{"formula": "orthorhombic SiC3", "sg": "Imm2, orthorhombic", "case": "+2% uniaxial strain along [100]", "xc": "Tersoff (force field)", "remark": "doubtful: it relaxed to a cell whose proportions differ from the given one's by over 8%", "average volume per atom [Å³ per atom]": 8.5}
{"formula": "monoclinic Sb2RuAlO6", "sg": "C2/m, monoclinic", "case": "at 3 GPa", "xc": "GGA-PBEsol", "remark": "doubtful", "highest spin moment of any atom [μ_B]": 0.425}